Within r2SCAN, Hf1 In1 Pd1 Pt1 (#216) is found to have a hafnium 5d occupation number per atom of 2.8, a DOS-weighted average of E − EF over occupied Hf 5d states of -3.27 eV, a palladium 4d occupation number per atom of 9.3, a DOS-weighted average of E − EF over occupied Pd 4d states of -3.59 eV, a platinum 5d occupation number per atom of 8.9 and a DOS-weighted average of E − EF over occupied Pt 5d states of -3.93 eV. Rb2 Se4 Si1 (#12) was studied in r²SCAN+rVV10, where its formation enthalpy equals -1.00 eV per atom. Within r2SCAN, Bi1 O8 Pb2 Sb1 (#65) is found to have a ΔE_hull of 56 meV/atom, a cohesive energy of 3.95 eV per atom, a calculated density of 8.59 g/cm^3 and a ΔEf with SOC of -1.092 eV per atom. Cu1 Mg1 O4 V1 (#63) was studied in r2SCAN, where its CBM effective mass equals 5.90 m0.